Computed values

Measurements on Mn3Si (Fm-3m) find a formation enthalpy of -137 kJ/mol (298 K). We ran r²SCAN on Mn3Si (space group P42/n) and found that its E_f is -0.20 eV/atom. When RuSbAs (space group P212121, No. 19) is calculated with r²SCAN, the magnetization M is 0.00 μ_B/atom. We ran r²SCAN on RbSc3O5 (space group Cmcm, No. 63) and found that its crystallographic density D_x is 3.73 g cm⁻³ and its E_coh is 6.42 eV/atom. We ran r²SCAN on Ru2ZrAl (111) (space group Fm-3m, No. 225) and found that its E_surf is 2.58 J/m². We ran a learned potential, harmonic, on a structure that the potential relaxed and DFT didn't on MoSi7Se8S7F (space group P1, No. 1) and found that its MLIP-predicted lowest ω_opt(Γ) (< 0 if imaginary) is 53 cm-1, its highest Γ-point phonon frequency without LO-TO splitting (machine-learning potential) is 707 cm-1, its MLIP-predicted frequency of the softest cell-doubling mode (negative for an unstable mode) is 20 cm-1, its most negative phonon frequency (MLIP, 0 if no imaginary modes) is 0 cm-1, its highest phonon frequency from a machine-learned interatomic potential is 709 cm-1 and its average phonon frequency from a machine-learning interatomic potential is 262 cm-1. We ran the Bethe-Salpeter equation (on r²SCAN's bands) on As2S9 (space group R32, No. 155) (gap: G0W0) and found that its BSE-calculated electron–hole binding energy of the lowest-lying spin-singlet exciton is 0.926 eV, its splitting between the lowest singlet and the lowest bright exciton is 0.000 meV, its splitting between the lowest singlet and the first non-dark singlet is 0.000 meV, its total oscillator strength of the first bright excitonic transition is 0.49 per nm³, its first bright exciton's oscillator strength in its most strongly absorbed polarisation is 0.7 per nm³ and its E(S_1) − E(T_1) is 460.5 meV. When KSrCaNF2 (space group R3m, No. 160) is calculated with derived from HSE06, and from the study of doping limits (r²SCAN, against HSE06's band edges), the width of the Fermi-level window between the doping limits is 1.28 eV. When KNbTe2 (110) (space group P21/m, No. 11) is calculated with r²SCAN+rVV10, the E_surf is 0.41 J/m². We ran r²SCAN on the (13-5) surface of Nb7C6 (space group C2/m) and found that its electron work function is 3.65 eV. We ran QSGW on CuGaGeTe4 (space group I-4, No. 82) and found that its computed band gap E_g is 1.08 eV. Experimentally, ThN (Fm-3m) has a formation enthalpy of -389 kJ/mol (NaCl type). When rock-salt ThN (space group Fm-3m, No. 225) is calculated with r²SCAN, the E_f is -1.73 eV/atom. We ran r²SCAN+rVV10 on Li3AsO4 (230) (space group Pmn21, No. 31) and found that its E_surf is 0.69 J/m².